Simulation summary

According to DFT-HSE06, CsBiO2 [C2/c] has a calculated lowest direct bandgap of 3.43 eV, a bandgap calculated with spin–orbit coupling (SOC) of 3.35 eV, a ρ_calc of 6.13 g/cm3 and a decomposition energy (negative if stable) of -21 meV per atom.

At the DD-r²SCANH with spin-orbit coupling level, zircon-type HfSiO4 shows a lowest direct band-to-band transition energy minus band gap in DD-r2SCANH of 0.40 eV.

At the DFT-r2SCAN level, the (10-14) facet of Nb6Ni16Ge3As4 [R-3m] (without spin polarization) shows a surface energy γ of 1.92 J/m2.

At the DFT-PBEsol level, La2OsO5 [I4/m] shows a shear modulus of elasticity of 58 GPa and a modulus of elasticity of 154 GPa.

According to ensemble Monte Carlo (on r²SCAN's valleys corrected by HSE06), SrZnO2 [Pnma] (bands: hse06, direction: fastest, kelvin: 300, field: 100, length: 50) has an electron v_d,max of 2.00 10⁷ cm/s, a field required for 90% of maximum electron velocity of 340 kV/cm, an electric field at peak electron drift velocity of 470 kV/cm, a drop in electron drift velocity from its peak to its value at twice the peak field of 30 %, an electron v_d (100 kV/cm) of 0.90 10⁷ cm/s and an average energy per electron in an electric field of 100 kV/cm of 0.051 eV.

At the DD-r²SCANH with spin-orbit coupling level, LiSn2F9 [P-3c1] shows a calculated band gap of 9.93 eV.

According to DFT-r2SCAN, RuGe [Pm-3m] has a shear modulus of elasticity of 80 GPa and a modulus of elasticity of 216 GPa.

At the DFT-r2SCAN level, Zr2SiAs3 [P-4m2] shows a volume of 18.6 Å^3/atom.

At the DFT-HSE06 level, ordered CsRbBa0.5Sr0.5ThO4 [C2/m] (carriers: holes) shows a smallest principal hole effective mass (HSE06) of 0.63 mₑ, a m_h* in the heaviest direction (HSE06) of 4.64 mₑ, an assured hole density-of-states effective mass (HSE06) of 1.71 mₑ, a valence-band N_v*K* at the HSE06 level of 1.9, an assured valence-band Fermi surface complexity factor N_v*K* from HSE06 of 1.3 and a minimum vertical separation between the two highest valence bands near the VBM (HSE06) of 0.09 eV.

According to DFT-r2SCAN, the (211) facet of TiTa2 [P42/mnm] has a surface energy γ of 2.49 J/m2.

At the r²SCAN+rVV10 level, ordered SiTeSe0.5S0.5 [C2] shows a shear modulus of elasticity of 14 GPa and a modulus of elasticity of 35 GPa.

At the r²SCAN+U level, Mg3Co2Mn2O8 [C2/m] shows a formation enthalpy of -2.21 eV per atom.

At the r²SCAN+U level, the (10-14) surface of CaVO2 [R-3m] (on: cation) (remark: with the H2O split) shows an E_ads(H2O) on a metal or metalloid ion of -1.04 eV and an adsorption energy difference (CO minus H2O) at a metal or metalloid cation site of -0.12 eV.

According to DFT-r2SCAN, LaInSbN [R3m] has a ρ_calc of 6.39 g/cm3, a decomposition energy (negative if stable) of -2 meV per atom and an energy of cohesion of 4.31 eV per atom.

According to DFT-r2SCAN, the (110) surface of Al2TeO6 [Pbcn] has a surface energy γ of 1.74 J/m2.

At the DFT-r2SCAN level, ScGe4Te2 [P-3m1] shows a volume of 26.9 Å^3/atom.